DFT results

KLi2LuSb2 [C2/m] by PET-OMat-S (machine-learned potential) => shear modulus (Hill average) 18.25 GPa, Young's modulus (Hill average) 43.99 GPa, Poisson's ratio (Hill average) 0.205, longitudinal speed of sound in a polycrystal 3.192 km/s, transverse speed of sound in a polycrystal 1.945 km/s, elastic Debye temperature 213.1 K
PtZrS3Te [#156] by rev-vdW-DF2 => shear modulus (Hill average) 24.54 GPa, Young's modulus (Hill average) 60.70 GPa, elastic constant C11 124.8 GPa, elastic constant C12 32.01 GPa, elastic constant C13 16.08 GPa
AuMoV2 [#129] by PET-OMat-S (machine-learned potential) => shear modulus (Hill average) 51.00 GPa, Young's modulus (Hill average) 139.6 GPa, elastic constant C11 281.1 GPa, elastic constant C12 131.1 GPa, elastic constant C13 136.8 GPa, elastic constant C33 230.6 GPa
ordered AgSn0.5Si1.5As3 [#1] by r2SCAN meta-GGA => shear modulus (Hill average) 29.72 GPa, Young's modulus (Hill average) 77.39 GPa, highest zone-centre vibration of the computed cell 404.6 cm⁻¹, energy of mixing from AgSn2As3 and AgSi2As3 in the Cc structure 10.90 meV/atom, Poisson's ratio (Hill average) 0.302, longitudinal speed of sound in a polycrystal 4.529 km/s